First-principles data

C on B's site next to C on N's site in h-BN (P63/mmc) (at the measured lattice, charge +1, spin 1/2, about C2v symmetry, nucleus: C with 2 N at 1.36 Å and 1 C at 1.43 Å, part of the defect, 1.43 Å from the atom with the most spin) was studied in r²SCAN on HSE06 geometries (remark: in a test radical the isotropic part was over 25% off the all-electron value), where its ¹³C Fermi contact term a equals -22.0 MHz and its ¹³C anisotropic hyperfine parameter b (A∥ = a + 2b) equals -0.78 MHz.
Within HSE06-D3//r²SCAN+rVV10, O2 adsorbed on bare amorphous Al2O3 (coverage 0.90 per nm², intact) (remark: not checked against measurements; one small patch, and a learned potential made the glass) is found to have an E_slab+ads − E_slab − E_ads,free of -0.15 eV.
Within ωB97X-D3(BJ), the gas-phase protolysis Ir(acac)(CO)2 + CH3CH(CH3)OH → Ir(CH3CH(CH3)O)(CO)2 + Hacac (Hacac: acetylacetone (enol), acac: acetylacetonate) is found to have an Ir-O distance (new bond, first product) of 1.88 Å, an Ir–O Mayer bond order in the first product (new bond) of 0.92, a partial atomic charge (Hirshfeld) on Ir in product 1 of 0.15 e, a length of the newly formed H–O bond in the second product of 1.01 Å and a Mayer bond order of the new H-O bond in the second product of 0.86.
Within HSE06 on r²SCAN+rVV10 geometries, antipolar o-ZrO2 (Pbca) (epitaxially strained to the (101) plane of the polar phase at -1% biaxial strain, in its own lowest-energy orientation) (remark: not checked against measurements) is found to have a top of the occupied states relative to that of the polar orthorhombic Pca2_1 film, anion-aligned of -0.11 eV and a lowest unoccupied level relative to that of the polar Pca21 film, aligned at the anions of -0.12 eV.